With DFT-HSE06, we obtain for Y substituting for Gd in GdAgSi (P-62m) (1 in 9) a N(E) within ~0.4 eV of E_F of 0.132 states/eV per atom, a spin polarization near E_F of 8.69 %, a net spin magnetization integrated over the cell of 56.42 μ_B and a max. atomic spin moment m_s of 7.101 μ_B.

Calculations on As replacing Mo (site 1 of 2) in hexagonal molybdenum mononitride (P6_3/mmc) (1 in 16) with DFT-PBEsol yield a N(E) within ~0.4 eV of E_F of 0.392 states/eV per atom.

With DFT-r2SCAN, we obtain for Mn substituting for Fe in Ti2FeIr (P4/mmm) (1 in 8) a N(E) within ~0.4 eV of E_F of 0.561 states/eV per atom, a spin polarization near E_F of 29.18 %, a net spin magnetization integrated over the cell of 4.874 μ_B and a max. atomic spin moment m_s of 1.854 μ_B.

Calculations on tetragonal NiFe5Mn (I4mm) with DFT-r2SCAN yield a N(E) within ~0.4 eV of E_F of 0.828 states/eV per atom, a spin polarization near E_F of -25.31 % and a max. atomic spin moment m_s of 2.758 μ_B.

With DFT-PBEsol, we obtain for a neutral Al-site vacancy (next to 3 Co) in rhombohedral Al3CuCo (R3m) (35-atom cell) a N(E) within ~0.4 eV of E_F of 0.715 states/eV per atom, a spin polarization near E_F of -32.82 %, a net spin magnetization integrated over the cell of 7.083 μ_B and a max. atomic spin moment m_s of 1.251 μ_B.

Calculations on O replacing N in orthorhombic InZr3N (Cmcm) (1 in 6) with HSEsol yield a N(E) within ~0.4 eV of E_F of 0.393 states/eV per atom.

With GFN1-xTB (tight binding), we obtain for Se replacing S (site 3 of 4) in orthorhombic ReMoNb2S8 (Imm2) (1 in 16) (remark: doubtful: the average over energy may be far from the value at the Fermi level itself, and can even change the other way) a N(E) within ~0.4 eV of E_F of 0.654 states/eV per atom.

Calculations on N replacing C in tetragonal CoYC (P4_2/mmc) (1 in 8) with DFT-r2SCAN yield a N(E) within ~0.4 eV of E_F of 0.453 states/eV per atom, a spin polarization near E_F of -22.97 % and a max. atomic spin moment m_s of 1.637 μ_B.

Calculations on trigonal InNb6S8 (P3) with r²SCAN+SOC yield a N(E) within ~0.4 eV of E_F of 0.289 states/eV per atom.

With DFT-PBEsol, we obtain for Cd replacing In in tetragonal InHfMg2 (P4/mmm) (1 in 8) a N(E) within ~0.4 eV of E_F of 0.471 states/eV per atom.

Calculations on Nb replacing Ta in orthorhombic TaTi2Si6 (C222) (1 in 4) with DFT-HSE06 yield a N(E) within ~0.4 eV of E_F of 0.241 states/eV per atom.

With DFT-HSE06, we obtain for a neutral Ni-site vacancy (site 2 of 3) in monoclinic Ni3Co5Si4 (Pm) (24-atom cell) a N(E) within ~0.4 eV of E_F of 0.382 states/eV per atom.

With HSE03, we obtain for Ga replacing B in orthorhombic titanium monoboride (Pnma) (25% Ga) a N(E) within ~0.4 eV of E_F of 0.438 states/eV per atom.

With DFT-r2SCAN, we obtain for rhombohedral BiIn4Sb3S8 (R-3m) a N(E) within ~0.4 eV of E_F of 0.159 states/eV per atom.

Calculations on monoclinic GaSc4Te2Se (P2/m) with MS-PBEl yield a N(E) within ~0.4 eV of E_F of 0.391 states/eV per atom.

With DFT (LDA), we obtain for tetragonal Ru3Sc4Si (P4/mmm) a N(E) within ~0.4 eV of E_F of 0.553 states/eV per atom.

With DFT-PBEsol, we obtain for Zr substituting for Nb (site 1 of 3) in TiNb7 (I4/mmm) (1 in 28) a N(E) within ~0.4 eV of E_F of 1.498 states/eV per atom.

Calculations on Mn replacing Mo (site 6 of 7) in orthorhombic Mo13Nb3 (Amm2) (1 in 26) with DFT-HSE06 yield a N(E) within ~0.4 eV of E_F of 0.426 states/eV per atom.

With DFT-r2SCAN, we obtain for tetragonal CoFe3 (I4/mmm) a N(E) within ~0.4 eV of E_F of 0.451 states/eV per atom, a spin polarization near E_F of -43.13 % and a max. atomic spin moment m_s of 2.880 μ_B.

Calculations on a neutral Nb-site vacancy (site 5 of 5) in tetragonal MoNb14Ta (P4/mmm) (32-atom cell) with DFT-HSE06 yield a N(E) within ~0.4 eV of E_F of 0.997 states/eV per atom.

With DFT-HSE06, we obtain for tetragonal In4La3Ge (I4/mcm) (remark: doubtful: the cell's symmetry or starting geometry may have kept it from a lower structure) a N(E) within ~0.4 eV of E_F of 0.507 states/eV per atom.

Calculations on rhombohedral Ti3ZrC3N (R3m) with DFT-PBEsol yield a N(E) within ~0.4 eV of E_F of 0.206 states/eV per atom.

With DFT-r2SCAN, we obtain for Au replacing Pd in tetragonal PdHf2Sb3 (P-4m2) (1 in 4) a N(E) within ~0.4 eV of E_F of 0.460 states/eV per atom.

Calculations on a neutral As-site vacancy (next to 2 Bi and 4 Sb) in monoclinic BiSbAs2 (Pm) (32-atom cell) with DFT-PBEsol yield a N(E) within ~0.4 eV of E_F of 0.273 states/eV per atom.

Calculations on Au substituting for Ni (site 1 of 2) in Zr2Ni2P3 (P-1) (1 in 8) with DFT-r2SCAN yield a N(E) within ~0.4 eV of E_F of 0.404 states/eV per atom.

With r²SCAN+rVV10, we obtain for a neutral Zr-site vacancy in monoclinic NiNbZrP (P2_1/m) (32-atom cell) a N(E) within ~0.4 eV of E_F of 0.719 states/eV per atom.

Calculations on Ru replacing Fe (next to 8 Fe) in D03 GaFe3 (1 in 24) with LDA (VWN) yield a N(E) within ~0.4 eV of E_F of 1.118 states/eV per atom, a spin polarization near E_F of -14.13 %, a net spin magnetization integrated over the cell of 44.3 μ_B and a max. atomic spin moment m_s of 2.372 μ_B.

With DFT-r2SCAN, we obtain for monoclinic Bi2Mg (C2/m) a N(E) within ~0.4 eV of E_F of 0.415 states/eV per atom.

With rMS-RPBEl, we obtain for Ga substituting for Si in Zr2TaSiC4 (P3m1) (1 in 4) a N(E) within ~0.4 eV of E_F of 0.289 states/eV per atom.

Calculations on Sn replacing Zn in tetragonal ZnAg3Y4 (P4/mmm) (1 in 4) with HSE12s yield a N(E) within ~0.4 eV of E_F of 0.621 states/eV per atom.

Calculations on a neutral Ga-site vacancy (site 3 of 3) in orthorhombic Ga6Fe6Y (Immm) (26-atom cell) with MS0 yield a N(E) within ~0.4 eV of E_F of 0.424 states/eV per atom, a spin polarization near E_F of -16.46 %, a net spin magnetization integrated over the cell of 22.75 μ_B and a max. atomic spin moment m_s of 2.073 μ_B.

Calculations on a neutral Au-site vacancy in tetragonal BiAuSr2 (P4/mmm) (32-atom cell) with DFT-r2SCAN yield a N(E) within ~0.4 eV of E_F of 0.299 states/eV per atom.